Task: estimate the ωB97X-V result for the transition state of the gas-phase reaction MoO2Br2 + Si(OH)3(Si(OH)3) → MoO2(Si(OH)3)Br + SiBr(OH)3 (singlet path; second reactant: a molecular model of an oxygen vacancy, which is an Si-Si bond; surface modeled: silica) (remark: another of the model's groups binds in the highest saddle, which may lie too low).
Answer: r_Mo–Br (breaking bond) 2.74 Å, Mo-Br Mayer bond order (breaking bond) 0.61, interatomic distance of the Si–Si bond undergoing cleavage 2.84 Å, breaking-bond Si-Si bond order (Mayer) 0.28, incipient Mo–Si bond distance 2.66 Å and Mayer bond order (MBO) of the Mo–Si bond being formed 0.53

Q: What does PBEsol on HSE06 geometries give for the F<sub>i</sub>–F<sub>O</sub> complex in m-zirconium dioxide (charge +1, spin 1/2, on the O site with 3 Zr at a mean 2.09 Å, about C1 symmetry, nucleus: O with 1 F at 2.09 Å and 3 Zr at 2.16 to 2.29 Å, with the most spin)?
A: The isotropic ¹⁷O HFCC is -28.8 MHz, the electron–nuclear dipolar coupling constant T for ¹⁷O (A∥ = A<sub>iso</sub> + 2T) is -96.5 MHz, the electric quadrupole interaction constant eQV_zz/h of O-17 is -9.10 MHz and the net unpaired spin inside the atomic Voronoi polyhedron is 0.625 electrons.

Q: What does DD-PBE0 on HSE06 geometries give for Cu<sub>Si</sub> in β-silicon carbide (3C polytype, charge +1, spin 1, about C3v symmetry, nucleus: C with 3 Si at 1.87 to 1.89 Å and 1 Cu at 2.00 Å, 2.0 Å from the atom with the most spin, mean of 3 alike)?
A: The isotropic ¹³C hyperfine coupling constant is 21.9 MHz, the dipolar ¹³C hyperfine coupling constant T (A∥ = a<sub>iso</sub> + 2T) is 16.3 MHz and the net unpaired spin inside the atomic Voronoi polyhedron is 0.356 electrons.

Q: What does RPBE//r2SCAN+rVV10 give for the reaction C2H4(g) → C2H4* (addition to dangling bonds; one C atom bonds to each site) at two top atoms that face each other across a trough (bare Si and bare Si) on otherwise H-covered Si(110) (1.25 nm² cell) (remark: not checked against measurements; one of the step's bonds has already formed)?
A: The adsorption energy before reaction (negative if bound) is -0.08 eV.

Task: estimate the HSE06 result for W on Si's site near the interface of SiO2 on Si3N4 (1.2 Å into the amorphous SiO2 from interface 2, at a site bonded to 1 N + 3 O) (remark: one site in one model; this method missed its lab check).
Answer: vertical trap level E<sub>T</sub> − E<sub>V</sub>(a-Si<sub>3</sub>N<sub>4</sub>) for charge +1 → 0 2.81 eV, E<sub>rel</sub> (q: +1 → 0, after the vertical transition) 1.04 eV, vertical trap level E<sub>T</sub> − E<sub>V</sub>(a-Si<sub>3</sub>N<sub>4</sub>) for charge 0 → +1 0.76 eV, E<sub>rel</sub> (q: 0 → +1, after the vertical transition) 1.01 eV and 1D configuration coordinate offset ΔQ, charge states +1/0 2.3 amu^½ Å

Q: What does transition-state theory with Eckart tunneling on ωB97M-V//ωB97X-D3(BJ) give for the vapor-phase ligand metathesis of SiBr<sub>4</sub> with In(CH<sub>3</sub>)<sub>3</sub> giving SiBr<sub>3</sub>CH<sub>3</sub> and In(CH<sub>3</sub>)<sub>2</sub>Br (remark: not checked against measurements)?
A: The base-10 logarithm of the high-pressure-limit probability of reaction per collision at 100 °C is -19.6, the base-10 logarithm of the high-pressure-limit probability of reaction per collision at 200 °C is -16.8, the base-10 logarithm of the high-pressure-limit probability of reaction per collision at 300 °C is -14.9 and the base-10 logarithm of the high-pressure-limit probability of reaction per collision at 400 °C is -13.6.

Q: What does ωB97M-V//r2SCAN+rVV10 give for the ligand transfer F* + Al(C2H5)3 → C2H5* + AlF(C2H5)2, which hands C2H5 to a top Al atom (originally bonded to 2 O and 2 F) on fluorinated α-Al<sub>2</sub>O<sub>3</sub>(0001), θ(F) = 10.2 nm⁻² (lateral cell area of 1.37 nm²) (remark: not checked against measurements; the starting site has a lower form)?
A: The lowest bound-state energy found, referenced to the separated reactants is -2.63 eV and the energy of the separated products relative to the most strongly bound state found is 2.08 eV.

Q: What does PBEsol on HSE06 geometries give for the Ca<sub>Ga</sub>–B<sub>Ga</sub> complex in wurtzite gallium nitride (charge 0, spin 1/2, about Cs symmetry, nucleus: Ca with 4 N at 2.22 to 2.29 Å, part of the defect, 3.14 Å from the atom with the most spin) (remark: the isotropic part lacks core polarization)?
A: The ⁴³Ca Fermi-contact hyperfine constant is -0.26 MHz and the anisotropic ⁴³Ca hyperfine constant b (A∥ = a + 2b) is -0.31 MHz.

Q: What does rev-vdW-DF2 give for the band of the antisymmetric Al-O stretch of O bonded to three Al (the lower in wavenumber of 2 such; one mode per cell) at the reacting site after the step MoO2Cl2 → MoOCl2* + O* on clean Al(111) surface (lateral cell size 1.1 nm²) (remark: not checked against measurements; the product may have lower forms)?
A: The integrated IR absorption intensity per cell, polarised along the surface normal is 0.0 km/mol.

Task: estimate the r2SCAN+rVV10 result for a top Zn atom (originally bonded to 4 Cl) carrying 1 SMe2 on (100) facet of δ-ZnCl<sub>2</sub> (lateral cell area of 1.82 nm²).
Answer: Bader partial charge on the zinc atom 1.18 e, total Bader charge of the ligands 0.17 e, outward shift of the Zn atom 0.57 Å, shortest Zn–surface bond length 2.34 Å and remaining surface coordination of the Zn atom, ligands excluded 4

Q: What does LAK on r2SCAN geometries give for an O atom (bonded to 1 In and 2 Ga; 3.03 Å from the defect) at an O vacancy with one H 3.4 Å away (charge +1; as H on metal; the missing O was bonded to 1 In and 3 Ga; the metals nearest to the vacant site are Ga at 1.8 Å, Ga at 2.0 Å, Ga at 2.2 Å, In at 2.7 Å and Ga at 3.3 Å) in a-InGaO (In:Ga = 1:2) (remark: such values missed their lab check; a learned potential made the glass)?
A: The NQCC C_Q for ¹⁷O is 4.88 MHz.

Q: What does transition-state theory on r2SCAN+rVV10 give for Zn/Zn(0001), single adatom at a B-type step (remark: this method missed its lab check on barriers; only a scale, as the barrier is under 3 kT)?
A: The hopping rate per path for step descent at 25 °C is 7.8e+11 s⁻¹, the hopping rate per path for step descent at 100 °C is 7.8e+11 s⁻¹, the hopping rate per path for step descent at 250 °C is 7.9e+11 s⁻¹ and the hopping rate per path for step descent at 400 °C is 8e+11 s⁻¹.

Q: What does rev-vdW-DF2 give for OH/Si-terminated CoSi<sub>2</sub>(111) with an N precoverage of 9.9 nm⁻² (simulation cell of 1.12 nm² in the surface plane) (remark: the surface itself rearranges; the layer rearranges into a higher form than its reference, and a lower one may exist; may include a further rebuilding of the surface)?
A: The q<sub>ads</sub> (Bader) is -0.82 e, the Δφ on adsorption is 0.02 eV and the ω<sub>max</sub> of the adsorbate (harmonic) is 3457 cm⁻¹.

Task: estimate the G0W0@ωB97X-D3(BJ)//ωB97X-D3(BJ) result for gaseous WCp(CO)(NO) (name: carbonyl(cyclopentadienyl)(nitrosyl)tungsten) (remark: not checked against measurements; a ground state's spin is unsure).
Answer: binding energy of occupied level 7, counted from the highest, with levels of like energy grouped 14.5 eV, binding energy of occupied level 8, counted from the highest, with levels of like energy grouped 14.5 eV, binding energy of occupied level 9, counted from the highest, with levels of like energy grouped 14.7 eV, binding energy of occupied level 10, counted from the highest, with levels of like energy grouped 14.9 eV, binding energy of occupied level 11, counted from the highest, with levels of like energy grouped 14.9 eV and binding energy of occupied level 12, counted from the highest, with levels of like energy grouped 15.8 eV

Q: What does B3LYP-D4/C-PCM give for the first transition state in the aqueous cleavage of the Sn-N bond of SnF3-NHSn(OH)3 (a cluster model of the oxidised surface of a nitride of Sn) by F⁻ (3 further explicit waters, etchant at 1 mol/L, a path on which the metal first binds the new group; at this point: Sn-F forms)?
A: The distance between the central Sn and the leaving N is 2.123 Å, the magnitude of the unstable-mode frequency is 100 cm⁻¹, the Sn···F distance for the bond being formed is 3.012 Å and the attack angle relative to the bond to the leaving group is 86 deg.

Task: estimate the r2SCAN+rVV10 result for a single Sb adatom on bare AlN(10-10) (remark: this method missed its lab check on barriers).
Answer: E<sub>a</sub> for hopping along the fast-diffusion direction 0.657 eV

Q: What does r2SCAN+rVV10 give for isolated Ta(ads) at step B (triangular microfacet) of Co(0001) (remark: this method missed its lab check on barriers)?
A: The E<sub>a</sub> for hopping on the upper terrace is 0.236 eV, the migration barrier along the step bottom, by hopping is 0.288 eV, the step-descent barrier by hopping, from the upper step edge is 1.310 eV, the Ehrlich–Schwoebel barrier for hopping (step-descent saddle energy minus terrace saddle energy) is 1.230 eV, the exchange barrier for interlayer transport down the step, measured from the upper-edge site is 0.228 eV and the Ehrlich–Schwöbel barrier via atomic exchange (saddle-point energy at the step minus that on the terrace) is 0.148 eV.

Q: What does CCSD(T)//ωB97X-D3(BJ) give for the gas-phase dissociative electron attachment e⁻ + SiCl3(OtBu) → SiCl2(OtBu) + Cl⁻ (remark: not checked against measurements)?
A: The thermochemical reaction threshold ΔE(0 K) is 1.29 eV.

Q: What does HSE06 give for a near-interfacial H_i defect in the SiO<sub>2</sub>-on-Si(001) structure (model #2) (1.2 Å into the Si from interface 1, bonded to 2 Si at charge +1, bonded to 1 O at charge -1) (remark: one site in one model)?
A: The total spin magnetic moment (q = 0) is 1 μB, the d<sub>min</sub> of the H atom (bond to Si, q = 0) is 1.488 Å, the Q(H) from IAO analysis, charge state 0 is -0.11 e and the largest atomic Hirshfeld spin population, on Si, charge state 0 is 0.47 μB.

Q: What does r2SCAN give for Ti<sub>C</sub> in carbon (Fd-3m, #227) (net spin moment: 1 μB for charge +1, 0 μB for charge 0) (remark: one charge would lose its carrier to a band; from an extrapolated curve; such barriers missed their lab check, and real ones can be far lower)?
A: The nonradiative hole capture barrier in the Marcus approximation, charge state 0 before capture is 0.28 eV.

Task: estimate the r2SCAN result for a free-standing (100) slab, 0.45 nm thick, of tantalum carbide (Fm-3m, #225) (2-layer slab) (remark: this method missed its lab check on elements' work functions).
Answer: workfunction ϕ 3.14 eV

Task: estimate the r2SCAN result for indium arsenide (F-43m, #216) (uniaxial tension along [111] superimposed on a constant hydrostatic tensile stress of 2 GPa, other stress components relaxed, stress and strain relative to the hydrostatic state).
Answer: transverse strain perpendicular to the loading direction and to [1-10] at 1% tensile strain -0.2 %, transverse strain perpendicular to the loading direction and to [1-10] at 2.5% tensile strain -0.4 %, transverse strain perpendicular to the loading direction and to [1-10] at 5% tensile strain -0.8 %, transverse strain perpendicular to the loading direction and to [1-10] at 7.5% tensile strain -1.1 %, transverse strain perpendicular to the loading direction and to [1-10] at 10% tensile strain -1.3 % and transverse strain perpendicular to the loading direction and to [1-10] at 12.5% tensile strain -1.4 %

Q: What does r2SCAN+rVV10//rev-vdW-DF2 give for CH<sub>3</sub>CH<sub>2</sub>OH on the (111) surface of iridium precovered with 2.9 CH<sub>2</sub>CHCH<sub>2</sub> species per nm² (simulation cell of 1.03 nm² in the surface plane) (remark: the same calculation in rev-vdW-DF2 missed its lab check on clean surfaces)?
A: The adsorption energy (negative values indicate binding) is -0.66 eV.

Task: estimate the BEEF-vdW on rescaled rev-vdW-DF2 geometries result for C diffusing outward at the Mo(100) surface (1.3 C atoms/nm², from the lowest-energy site at a depth of 2.15–4.3 Å to the lowest-energy site within 2.15 Å below the surface) (remark: the same calculation in rev-vdW-DF2 missed its lab check).
Answer: overall activation barrier E<sub>a</sub> (not ZPE-corrected) 1.42 eV

Task: estimate the r2SCAN with a full core hole result for an O atom (neighbours Ga at 1.89 Å (which has 4 O), Zn at 1.97 Å (3 O), Zn at 2.06 Å (4 O), Zn at 2.28 Å (5 O); 2.22 Å from the defect) at an O vacancy (charge +2; the missing O was bonded to 4 Zn; nearest metals Zn at 2.1 Å, Zn at 2.4 Å, Zn at 2.6 Å, Zn at 3.0 Å and Ga at 3.2 Å) in amorphous Ga-Zn oxide (Ga:Zn = 1:5) (1 eV broadening, energy scale calibrated to ZnO's measured peak) (remark: such values missed their lab check; a learned potential made the glass; includes a lasting rearrangement of the glass).
Answer: onset energy of the oxygen K-edge NEXAFS spectrum at the 0.25 Mb level 532.30 eV, centroid energy of the O K-edge absorption spectrum between 528 and 548 eV 538.38 eV, position of the 1st of 4 absorption peaks at the O K edge 533.7 eV, O K-edge photoabsorption peak location (no. 2 of 4) 537.8 eV, O K-edge XAS peak energy E<sub>peak</sub> (3rd of 4) 541.4 eV and oxygen K-edge absorption peak energy (4th of 4 peaks) 545.3 eV

Q: What does r2SCAN give for Pb on Zn's site in zinc-blende ZnS (F-43m) (net spin 1 μB at charge +1 and 0 μB at charge 0)?
A: The mass-weighted lattice relaxation ΔQ between the +1 and 0 charge states is 1.67 amu^½ Å and the maximum atomic displacement between charge states +1 and 0 is 0.11 Å.

Q: What does HSE06 give for C on Hf's site near the interface of monoclinic HfO2(001) on amorphous SiO2 (0.4 Å into the monoclinic HfO<sub>2</sub> layer from interface 2, 7-fold coordinated by O) (remark: one site in one model; includes a wider rearrangement of the stack; its depth differs with its charge; this method missed its lab check)?
A: The spacing of the (q/q−1) and (q+1/q) charge transition levels, U_eff = ε(q/q−1) − ε(q+1/q), at q = -1 is -1.92 eV.

Q: What does r2SCAN give for a Ga atom (bonded to 4 O; 2.95 Å from the defect) at interstitial H (charge -1; as a hydroxyl; nearest metals Ga at 2.3 Å, In at 2.8 Å, In at 2.8 Å, In at 2.9 Å and Ga at 2.9 Å) in amorphous phase of In-Ga-Zn-O with 2:3:1 cation stoichiometry (remark: such values missed their lab check; a learned potential made the glass; metals trap two of the electrons, and in HSE06 such forms are almost never as stable as charge +1; includes a lasting rearrangement of the glass)?
A: The ⁷¹Ga quadrupolar coupling constant C_Q is 13.9 MHz and the asymmetry parameter η of the electric field gradient tensor is 0.32.

Q: What does HISS give for a threefold-coordinated Ga atom with one dangling bond and three As neighbours, near the interface between Al<sub>2</sub>O<sub>3</sub> and In<sub>0.5</sub>Ga<sub>0.5</sub>As(110) (1.2 Å into the In0.5Ga0.5As from interface 1, the upper (110) face of In0.5Ga0.5As against Al2O3, total charge +1, reaction: Ga-H + H on an anion → bare Ga + H2) (remark: one path at one site in one model; an end point may not be fully relaxed; the products have a lower arrangement; not checked against measurements)?
A: The final-state energy minus the summed energies of the lone neutral dangling bond, gas-phase H<sub>2</sub> and a hole at the In<sub>0.5</sub>Ga<sub>0.5</sub>As valence band edge is -0.75 eV.

Task: estimate the HSE06 on r2SCAN+rVV10 geometries result for polar orthorhombic (Pca21) HfO2 with Al on 12.5% of the cation sites and compensating vacancies on 3.12% of the O sites ((111) film at 0% biaxial strain, one quasi-random Hf28Al4O62 cell, uniform polarization reversal with oxygen crossing the cation planes, through Pbcm) (remark: not checked against measurements; a more distorted form of the stress-free polar phase is lower).
Answer: activation barrier for ferroelectric switching 210.5 meV per formula unit

Task: estimate the DD-PBE0 on r2SCAN+rVV10 geometries result for a cell of 16 CaO formula units in the NaCl structure with 2 Be substituting for Ca (single SQS, zero stress, space group P-1) (remark: not checked against measurements).
Answer: calculated VBM–CBM gap 6.66 eV

Task: estimate the ωB97M-V/SMD//B3LYP-D4 with no outer waters result for the neutral complex [WCl<sub>2</sub>(OH)<sub>2</sub>(H<sub>2</sub>O)<sub>2</sub>] in water (geometry: octahedral, multiplicity: 3).
Answer: highest occupied molecular orbital (HOMO) energy -7.896 eV, LUMO energy level (E<sub>LUMO</sub>, potentially a diffuse state) 0.425 eV, continuum solvation energy -152.0 kJ/mol and dipole moment μ 11.54 D